First-principles data

According to PBE0-D3(BJ) on r²SCAN+rVV10 geometries, one H2 molecule in amorphous As2Se3 (at one cell's lowest site, centred 2.9 Å from the nearest atom of the undisturbed glass, closest contact H to Se 2.87 Å) (remark: not checked against measurements; a learned potential made the glass) has an E(host + dissolved gas) − E(host) − E(free gas) of -0.13 eV.